Simulation summary

r2SCAN gives PbClBr(001) surface (Pnma) (t_film = 13.7 Å) an IP of 6.95 eV.

HISS predicts that Mo substituting for Cr in TiCr2 (Fd-3m) (1 in 16) has a density of states within about 0.4 eV of the Fermi energy of 0.384 states/eV per atom.